DFT results

[r2SCAN+rVV10] delta-GaSe (P63mc): theoretical density = 5.03 g cm⁻³, formation energy with respect to competing phases = -90 meV/atom, cohesive energy Ec = 3.54 eV atom⁻¹ [expt.: GaSe (phase not stated): density = 5.03 g/cm³ (298 K)]
[r2SCAN] NbW3Mo2 (No. 74): theoretical density = 14.37 g cm⁻³, formation energy with respect to competing phases = 9 meV/atom, cohesive energy Ec = 7.00 eV atom⁻¹, electronic DOS g(EF) = 0.40 per eV per atom
[r2SCAN] Y3P2Se (C2/m): theoretical density = 4.86 g cm⁻³, formation energy with respect to competing phases = -6 meV/atom, cohesive energy Ec = 5.62 eV atom⁻¹, electronic DOS g(EF) = 0.26 per eV per atom
[r2SCAN] Cr2TcS4 (No. 12): theoretical density = 4.86 g cm⁻³, formation energy with respect to competing phases = 42 meV/atom, cohesive energy Ec = 4.44 eV atom⁻¹
[r2SCAN] OII-TiO2: theoretical density = 5.18 g cm⁻³, formation energy with respect to competing phases = 266 meV/atom, cohesive energy Ec = 6.52 eV atom⁻¹ [expt.: TiO2 (phase not stated): cohesive energy = 456 kcal/mol, or 6.59 eV per atom (total bonding energy per mole of formula units); TiO2 (rutile, P42/mnm): density = 4.25 g/cm³ (from X-ray cell)]
[r2SCAN] TiPtSi (No. 62): theoretical density = 10.17 g cm⁻³, formation energy with respect to competing phases = -128 meV/atom, cohesive energy Ec = 6.08 eV atom⁻¹, electronic DOS g(EF) = 0.14 per eV per atom
[r2SCAN] Mg4ZnSe5 (No. 36): theoretical density = 3.62 g cm⁻³, formation energy with respect to competing phases = 7 meV/atom, cohesive energy Ec = 3.44 eV atom⁻¹
[r2SCAN] Nb2Rh (No. 136): theoretical density = 9.65 g cm⁻³, formation energy with respect to competing phases = -5 meV/atom, cohesive energy Ec = 6.47 eV atom⁻¹, electronic DOS g(EF) = 0.88 per eV per atom
[r2SCAN+rVV10] Li2TeCl6 (No. 162): theoretical density = 2.97 g cm⁻³, formation energy with respect to competing phases = 49 meV/atom, cohesive energy Ec = 2.86 eV atom⁻¹
[r2SCAN+U] orthorhombic CaMnO3: theoretical density = 4.61 g cm⁻³, formation energy with respect to competing phases = 12 meV/atom
[r2SCAN] Sn3GeO5 (No. 4): theoretical density = 5.69 g cm⁻³, formation energy with respect to competing phases = 90 meV/atom, cohesive energy Ec = 4.56 eV atom⁻¹
[r2SCAN] Sc3MgIr2 (No. 123): theoretical density = 7.76 g cm⁻³, formation energy with respect to competing phases = 31 meV/atom, cohesive energy Ec = 5.46 eV atom⁻¹, electronic DOS g(EF) = 0.37 per eV per atom